{"compound": "rhombohedral CaLa2Cu2Al7", "space_group": "R-3m", "method": "DFT-r2SCAN", "Im ε_inter at ħω = 3 eV": 16, "Im ε_inter at ħω = 5 eV": 7.0}
{"compound": "MoMnRuAl", "space_group": "F-43m", "method": "DFT-r2SCAN", "Im ε_inter at ħω = 3 eV": 21, "Im ε_inter at ħω = 5 eV": 11}